First-principles data

Al₅As₃Se₃ in Pmm2 by r2SCAN (remark: doubtful) => electron effective mass 0.34 m0
Br₂NbS in C2 by rev-vdW-DF2 => electron effective mass 1.66 m0
argyrodite ClLi₆PSe₅ by r2SCAN => electron effective mass 0.33 m0
HfPtS₃Se₃Zr in Cm by TASK (remark: doubtful) => electron effective mass 1.66 m0
BeCd₂MgTe₄ in P3m1, on the lattice of MgBeZn2Te4 by AM05 (remark: doubtful) => electron effective mass 0.16 m0
C₆H₆IN in P2₁/m by HISS (remark: doubtful) => electron effective mass 2.49 m0
AgCuO₃Sb in Pc, at 5 GPa by PBEsol => electron effective mass 1.79 m0
Cd₂Pb₄S₃Se₃ in P1 by r2SCAN (remark: doubtful) => electron effective mass 0.24 m0